Computed values

Crystal  Space group  System  Theory  Remark  Result
Co(tmeda)Cl2 adsorbed on Co/Si-terminated CoSi(100)  -  tmeda: tetramethylethylenediamine  detailed balance with unit sticking on RPBE//rev-vdW-DF2  the same calculation in rev-vdW-DF2 missed its lab check on binding energies  log10 of the rate constant for desorption in s⁻¹ at 200 °C 9.7; log10 of the rate constant for desorption in s⁻¹ at 300 °C 11.6; log10 of the rate constant for desorption in s⁻¹ at 400 °C 13.0
elemental silicon  -  N interstitial paired with a substitutional Ge impurity, charge +1, atom: Ge with 4 Si at 2.41 to 2.53 Å, part of the defect  r2SCAN ΔSCF  such values missed their lab check; one k-point can split like atoms by about 0.3 eV  Ge 2p core-level shift with respect to Ge_Si in the 0 charge state 0.43 eV; Ge 2p initial-state CLS vs. Ge_Si (q = 0) 0.46 eV; final-state contribution to the Ge 2p core-level shift relative to Ge on the Si site in charge state 0 -0.03 eV
gas-phase ion-pair formation e⁻ + AlMe(OEt) → Al(OEt)⁺ + CH3⁻ + e⁻  -  -  B2GP-PLYP-D3(BJ)//ωB97X-D3(BJ)  not checked against measurements  thermochemical threshold Eth(0 K) 9.92 eV
beta-tantalum heminitride  -  r2SCAN-relaxed structure  HSE06  -  Sharvin conductance per unit area through the (0001) plane 0.610 ×10¹⁵ S/m²; Sharvin conductance per unit area through the (10-10) plane 0.332 ×10¹⁵ S/m²; Sharvin conductance per unit area through the (11-20) plane 0.340 ×10¹⁵ S/m²; Sharvin conductance per unit area through the (10-11) plane 0.468 ×10¹⁵ S/m²
InGaZnO4 (R3m) containing 3.1×10²¹ cm⁻³ of W_Ga defects (25% of Ga sites)  -  layered Ga/Zn ordering, periodically repeated neutral impurities of Cs symmetry, r2SCAN lattice of the pure host crystal, spin-orbit coupling not included  TASK on r2SCAN geometries  not checked against measurements; another form is close in energy, and other methods may prefer it; dopant states pin the Fermi level, so the carrier count is an estimate  majority-spin energy shift due to doping of the lowest-lying state of the split conduction band bottom -0.631 eV; spectral weight carried by the lowest component of the split majority-spin conduction band edge 56 %; doping-induced conduction band edge shift ΔEc for the second split level from the bottom (majority spin) 0.494 eV; spectral weight of the second-lowest level into which the conduction band edge splits (majority spin) 11 %; shift on doping of the third-lowest level into which the conduction band edge splits (majority spin) 0.841 eV; spectral weight of the third-lowest level into which the conduction band edge splits (majority spin) 28 %
amorphous Ga-Zn mixed oxide with a molar Ga-to-Zn ratio of 5:1  -  H atom (neighbours Zn at 1.93 Å (which has 4 O), Ga at 2.16 Å (4 O); nearest O at 2.29 and 2.40 Å) with the most spin in its sphere at interstitial H (charge 0; as H on metal; nearest metals Zn at 1.9 Å, Ga at 2.2 Å, Ga at 2.8 Å, Ga at 2.9 Å and Ga at 3.0 Å)  r2SCAN  a learned potential made the glass; this form is never the stable one in HSE06  s-channel spin population in the atom's projector augmented-wave sphere 0.305 electrons
amorphous HfO2 with 6.7 OH per nm²  -  reaction O-H* + Hf(NMe2)4 → O-Hf(NMe2)3* + HNMe2 (Hf(NMe2)4 = tetrakis(dimethylamido)hafnium) at a full inhibitor layer of 2,2,6,6-tetramethyl-3,5-heptanedione (enol) (bound by Hthd + OH* → C11H19O2* + H2O; 1.7 per nm²), 1.19 nm² cell  r2SCAN+rVV10  not checked against measurements; a surface atom is drawn up, over an unknown barrier; one patch of a glass that a learned potential made  ΔE_rxn (separated reactants → adsorbed products) 0.43 eV; ΔE_rxn (separated reactants → separated products) 0.31 eV
gaseous LaH(OMe)2  -  name: hydridodimethoxolanthanum  ωB97M-V without VV10//ωB97X-D3(BJ)  -  permanent dipole moment 4.27 D
bare monoclinic WO3(001)  -  ordered monolayer of the phosphonic acid C18H39O3P (R-PO(OH)2 → RPO3H* + H*, R = octadecyl, H* on a surface anion), 3.69 molecules per nm², 2 per cell  BEEF-vdW on rev-vdW-DF2 geometries  this kind of calculation missed its lab check; such changes were mostly too negative; protons moved, so the layer isn't quite the equation's product  vacuum level shift ΔE_vac on coating, excluding band bending -2.00 eV
amorphous In-Ga-Zn oxide (In:Ga:Zn = 2:1:3)  -  In atom (bonded to 5 O and 1 H; to 6 O without the defect; 2.04 Å from the defect) at an O vacancy holding two H (charge 0; as two H on metals; the missing O was bonded to 1 In, 1 Ga and 2 Zn; nearest metals Ga at 1.9 Å, Zn at 2.1 Å, Zn at 2.1 Å, In at 2.4 Å and Zn at 3.3 Å)  r2SCAN  not checked against measurements; a learned potential made the glass; with the core hole its sign may differ  initial-state ΔBE(In 1s) vs. the In mean in the defect-free film 0.50 eV; initial-state In 1s core-level shift (CLS) from the same atom's binding energy in the pristine structure 0.23 eV
the gas-phase dissociation Pd(OH) → Pd + OH  -  -  r2SCAN-D4//ωB97X-D3(BJ)  not checked against measurements  BDE at 0 K 2.61 eV
adsorbed CH3N on Si-terminated NiSi2(111)  -  -  r2SCAN+rVV10//rev-vdW-DF2  the same calculation in rev-vdW-DF2 missed its lab check  formation energy referenced to gas-phase CH4, NH3 and H2 1.61 eV
gaseous RuHF2  -  name: difluorohydridoruthenium  B2GP-PLYP-D3(BJ)//ωB97X-D3(BJ)  not checked against measurements  ionization energy without geometry relaxation 10.73 eV; adiabatic IP 10.57 eV; VEA 1.87 eV; EA_ad 1.95 eV; VDE of the anion 2.09 eV
hafnon (hafnium orthosilicate)  -  Al atom occupying a Si lattice site, charge 0, spin 1/2, about Cs symmetry, nucleus: O with 1 Si at 1.63 Å and 2 Hf at 2.12 to 2.27 Å, 2.8 Å from the atom with the most spin, mean of 2 alike  DD-PBE0 on HSE06 geometries  a lower, rearranged state exists  Fermi contact hyperfine coupling a_iso of ¹⁷O -2.70 MHz; uniaxial hyperfine constant b of the oxygen-17 nucleus (A∥ = a + 2b) -3.05 MHz; e²qQ/h for ¹⁷O -2.67 MHz; Voronoi spin population of the atom 0.015 electrons
the reaction Ru(dmbd)(CO)3* → Ru(CO)3* + dmbd* on Ru(0001) precovered with 0.6 dmbd per nm²  -  1.59 nm² cell, dmbd: 2,3-dimethylbutadiene  optB88-vdW//rev-vdW-DF2  the same calculation in rev-vdW-DF2 missed its lab check on clean surfaces' barriers; DFT didn't follow the whole path  TS energy vs. gas-phase reactant -2.35 eV
O-covered Mo(110) (0.50 ML, threefold sites, 2×1)  -  surface Mo atom (bonded to O and 10 Mo, and to O of the adsorbate; 1.1 Å below the adsorbate-free surface's top heavy atom) beside intact adsorbed EtOH, adsorbate coverage of 0.89 per nm²  r2SCAN ΔSCF on r2SCAN+rVV10 geometries  -  Mo 3d5/2 binding energy (referenced to the Fermi level, calibrated to one measured line) 228.19 eV; Mo 3d5/2 BE shift from the substrate signal 0.30 eV; Mo 3d5/2 core-level shift excluding final-state screening, relative to the same line of the substrate 0.43 eV; final-state contribution to the Mo 3d5/2 core-level shift relative to the substrate peak -0.13 eV
gaseous HfCp(NH2)⁻  -  doublet, anion of: amido(cyclopentadienyl)hafnium  ωB97X-D3(BJ)  -  Hirshfeld charge on Hf -0.09 e; Cp ligand charge (Hirshfeld) -0.55 e; stockholder (Hirshfeld) charge on the amido ligand -0.36 e; Hirshfeld spin on Hf 0.79; Hirshfeld spin population of the cyclopentadienyl (Cp) group 0.23; Hirshfeld spin population of the amido group -0.01
methylated amorphous SiO2 (a model of SiOCH), with 2.8 Si-CH3 and 1.4 OH per nm²  -  reaction C3H9Si* + H2 → C3H10Si + H* at a full inhibitor layer of (diethylamino)trimethylsilane (bound by SiMe3(NEt2) + H* → SiC3H9* + C4H11N; 0.7 per nm²), 1.45 nm² cell  r2SCAN+rVV10  one patch of a glass that a learned potential made; the slab may have a lower form  length of the H-O bond created by the reaction, measured in the product 0.96 Å
amorphous InGaZnO_x (In/Ga/Zn molar ratio 3/1/2)  -  O atom (neighbours Zn at 1.95 Å (which has 4 O), Zn at 2.14 Å (4 O), In at 2.16 Å (5 O), In at 2.25 Å (5 O); 2.63 Å from the defect) at an O vacancy (charge 0; the missing O was bonded to 1 In and 3 Zn; nearest metals In at 1.7 Å, Zn at 2.0 Å, Zn at 2.3 Å, Zn at 2.5 Å and Zn at 3.4 Å)  LAK ΔSCF on r2SCAN geometries  not checked against measurements; a learned potential made the glass; it may ionize in a larger cell  O 1s XPS binding energy shift vs. the mean over O atoms in the defect-free film -0.22 eV
wurtzite AlN with Ca on 16.7% of the cation sites and Ta on 8.33% of the cation sites  -  stress-free, one quasi-random Al36Ca8Ta4N48 cell  r2SCAN  -  clamped static relative permittivity perpendicular to the c axis 9.44; ε33^S (static) 11.14
a Si dangling bond (backed by two O and one Si) near the interface of SiO2 on Si(001) (model 2)  -  0.9 Å into the amorphous SiO2 from interface 1, total charge 0, reaction: Si-H → H in one of that atom's back bonds  r2SCAN  one path at one site in one model; the bonds that change differ from those named; the same calculation in HSE06 missed its lab check  Ea (forward) 2.43 eV; reverse barrier 1.14 eV; reaction energy, ΔE 1.29 eV
β-trisilicon tetranitride  -  As atom occupying a Si lattice site, charge 0, spin 1/2, about Cs symmetry, nucleus: As with 4 N at 1.84 to 1.93 Å, part of the defect and with the most spin  PBEsol on HSE06 geometries  this charge is never the stable one; the isotropic part lacks core polarization; in a test radical the isotropic part was over 25% off the all-electron value  isotropic hyperfine coupling to arsenic-75 4864 MHz; b(⁷⁵As) (anisotropic hf term, A∥ = a + 2b) 36.3 MHz
gas-phase dissociation NiCl2(cod)⁻ → NiCl2⁻ + cod  -  cod: 1,5-cyclooctadiene  ωB97M-V//ωB97X-D3(BJ)  not checked against measurements  0 K dissociation energy 0.54 eV
initially bare Si0.5Ge0.5(100), with buckled dimers (p(2×2)), after adsorbing 13.1 Br per nm²  -  reaction Br(g) → Br(surface), surface unit cell of 1.23 nm²  HSE06//r2SCAN+rVV10  r2SCAN+rVV10 missed its lab check on metals; a rebuilt layer, which a real surface needn't reach; one random arrangement of the alloy  cumulative average reaction energy up to this coverage, starting from zero -2.53 eV
Li2In  Cmcm  r2SCAN structure, axes c < a < b  r2SCAN+SOC + Boltzmann transport with a constant relaxation time  the same calculation in r2SCAN missed its lab check on Hall coefficients for a constant mean free path  low-field ordinary Hall constant at 295 K for a field applied along the a direction (positive if hole-like) 0.849 ×10⁻¹⁰ m³/C; weak-field ordinary Hall coefficient at 295 K with the magnetic field along the b axis 0.324 ×10⁻¹⁰ m³/C; ordinary weak-field Hall coefficient at 295 K with the field along the c axis (negative for electron-like carriers) 1.78 ×10⁻¹⁰ m³/C; direction-averaged ordinary low-field Hall coefficient RH at 295 K (negative for electrons) 0.985 ×10⁻¹⁰ m³/C
VCl⁺ + O + 2e⁻ channel in electron ionization of gaseous VOCl  -  -  CCSD(T)//ωB97X-D3(BJ)  not checked against measurements; some of this molecule's thresholds have a large triples correction  thermochemical threshold Eth(0 K) 14.15 eV
one Co atom incorporated in the a-SiC:H network with 42% H  -  charge state +1, EF at midgap, averaged over the lowest-energy site of each cell  r2SCAN  not checked against measurements; the glass is a bond-switching model  E_sol vs. bulk Co 2.26 eV; E_sol (ref. free Co atom) -2.37 eV
electron ionization of gaseous AuCl(PH3) with neutral loss of AuCl to leave PH3⁺ and 2 free electrons  -  -  B2GP-PLYP-D3(BJ)//ωB97X-D3(BJ)  not checked against measurements  thermochemical threshold Eth(0 K) 12.21 eV
SiH4(ads) on clean Ti(0001)  -  coverage 0.84 per nm², reacted: split into SiH (on Ti) and 3 × H (on Ti), 3 Si-H bonds opened  RPBE  the same calculation in r2SCAN+rVV10 missed its lab check; the slab's magnetism is unchecked  reactive adsorption energy relative to the gas-phase molecule (negative = exothermic) -3.78 eV
clean Cu(111) surface  -  tetrakis(ethylmethylamido)hafnium adsorbed on a full inhibitor layer of 3-hexyne (bound by hexyne → C6H9* + ½ H2; 2.7 per nm²), less one molecule per cell,, 1.48 nm² surface unit cell  transition-state theory on r2SCAN+rVV10  not checked against measurements; with estimated vibrations  Arrhenius desorption activation energy of the intact molecule at 250 °C 0.97 eV; base-10 logarithm of the Arrhenius A factor for non-dissociative desorption in s⁻¹ at 250 °C 20.4; log10 of the molecular desorption rate constant in s⁻¹ at 150 °C 8.9; log10 of the molecular desorption rate constant in s⁻¹ at 250 °C 11.1; log10 of the molecular desorption rate constant in s⁻¹ at 350 °C 12.6
tetragonal P42/nmc ZrO2 with Sr substituting 6.25% of the cation sites and charge-compensating vacancies on 3.12% of the O sites  -  σ = 0, single SQS configuration, Zr30Sr2O62  HSE06 on r2SCAN+rVV10 geometries  not checked against measurements  HOMO energy relative to the polar Pca2_1 phase, anion-aligned -0.11 eV; lowest unoccupied level relative to that of the polar Pca21 phase, aligned at the anions 0.53 eV
amorphous-phase In2O3  -  O atom (bonded to 3 In; 3.35 Å from the defect) at an O vacancy (charge +2; the missing O was bonded to 3 In; nearest metals In at 2.2 Å, In at 2.6 Å, In at 2.7 Å, In at 3.4 Å and In at 3.7 Å)  r2SCAN  such values missed their lab check; a learned potential made the glass; includes a lasting rearrangement of the glass  ¹⁷O C_Q 4.74 MHz; electric-field-gradient (EFG) asymmetry η 0.46